Computed values

Task: estimate the r2SCAN result for MnNiAlSi in #216.
Answer: net magnetic moment 0.1 μB per atom

Q: What does PBE give for Ti3Mo3Al2C4 in #156?
A: The density of states within about 0.4 eV of the Fermi level is 0.441 states/eV per atom.

Q: What does revPBE give for a P atom occupying a Te lattice site (P_Te) (next to 2 Bi and 1 Sb) in a sheet of BiSbSTe2 (12.5% P doping) (remark: doubtful: the moment doesn't fit the electron count, so bands are partly filled on this k-mesh)?
A: The net spin moment of the cell is 0.561 μB and the largest spin moment on one atom is 0.084 μB.

Q: What does PBE give for NbMnGe4 in C2/m?
A: The formation energy is -0.1 eV per atom.

Q: What does PET-OMat-S (machine-learned potential) give for RbTlTe in #62?
A: The formation energy is -0.7 eV per atom.

Task: estimate the MS2 result for Cs2PbSnCl6 in #225.
Answer: calculated band gap 1.5 eV

Q: What does PBEsol give for a neutral N vacancy defect (Vac_N) in willemite-II Si3N4 (N-rich environment, 28 atoms per supercell) (remark: doubtful: it includes the strain energy of another functional's geometry)?
A: The formation energy is 5.5 eV.

Task: estimate the MACE-MPA-0 (machine-learned potential) result for HfZrTiN3 in Imm2 (remark: without LO-TO splitting).
Answer: highest zone-center phonon frequency 520 cm⁻¹

Q: What does HSE06 give for a sheet of TiS3?
A: The electron affinity is 4.7 eV.

Q: What does HSE06@PBE give for InGaAlAs3 in Imm2?
A: The calculated band gap is 1.0 eV.

Q: What does PBEsol+D3(BJ) give for In6Te3Se2S in #8 (remark: doubtful: it includes the strain energy of another functional's geometry)?
A: The energy of mixing from In6Se5S and In6Te5S in the Cm structure is 11.29 meV/atom.

Q: What does PBE give for a (111) film of Ag (about 10 Å thick)?
A: The lattice constant a is 2.934 Å, the mean distance to the nearest neighbour is 2.916 Å and the height between the outermost atoms is 7.137 Å.